MS2 gives a neutral Si vacancy defect (site 6 of 8) in GeSi8C3 (space group P3m1) (36-atom host supercell, chemical potentials taken from the elemental phases) (remark: doubtful: it includes the strain energy of another functional's geometry) a defect formation energy of -1.60 eV.
DFT (LDA) predicts that a neutral Sc-on-Sb antisite defect in ScGe2SbTe5 (space group P3m1) (36-atom host supercell, chemical potentials taken from the elemental phases) (remark: doubtful: it includes the strain energy of another functional's geometry) has a defect formation energy of -2.64 eV.
DFT-PBEsol gives a neutral Al vacancy defect (site 2 of 4) in InAl2N3 (space group Cm) (36-atom host supercell, chemical potentials taken from the elemental phases) (remark: doubtful: it includes the strain energy of another functional's geometry) a defect formation energy of 9.25 eV.
MACE-MPA-0 (machine-learned potential) gives a neutral Mo-on-W antisite defect in WMoSe2Te2 (space group P-6m2) (-0.75% biaxial strain in the (0001) plane of the ordered structure, 24-atom supercell, referenced to the pure elements) (remark: doubtful: it includes the strain energy of another functional's geometry) a defect formation energy of -0.53 eV.
DFT-PBE predicts that a neutral S vacancy defect (site 1 of 4) in KSbP2S7 (space group C2) (33-atom host supercell, chemical potentials taken from the elemental phases) has a defect formation energy of 0.31 eV.
DFT-PBEsol gives a neutral Cu vacancy defect (next to 8 Al and 6 Cu) in IrCu5Al6 (space group Pmmm) (24-atom host supercell, chemical potentials taken from the elemental phases) a defect formation energy of 0.37 eV.
DFT-PBE gives a neutral Si vacancy defect (site 4 of 13) in Si13C3 (space group Pm) (32-atom host supercell, Si-rich regime) a defect formation energy of 1.19 eV.
DFT (LDA) gives a neutral O interstitial in Sc2AlN3 (space group P21/m) (24-atom cell, from the pure elements) a defect formation energy of -1.96 eV.
DFT (r2SCAN) gives a neutral Ga vacancy defect (next to 4 P) in ordered GaP0.5As0.5 (space group R3m) (32-atom host supercell, chemical potentials taken from the elemental phases) (remark: doubtful: it includes the strain energy of another functional's geometry) a defect formation energy of 4.42 eV.
MACE-MPA-0 (machine-learned potential) gives a neutral interstitial H atom in AlVC2 (space group R3m) (28-atom host supercell, chemical potentials taken from the elemental phases) a defect formation energy of -0.13 eV.
optB86b-vdW predicts that a neutral C vacancy (next to 3 Hf and 3 Ta) in Hf2Ta3C5 (space group C2/m) (30-atom cell, from the pure elements) (remark: doubtful: it includes the strain energy of another functional's geometry) has a defect formation energy of 1.09 eV.
DFT-PBE predicts that a neutral In vacancy defect in ScInAl2O6 (space group R3) (40-atom host supercell, chemical potentials taken from the elemental phases) has a defect formation energy of 7.55 eV.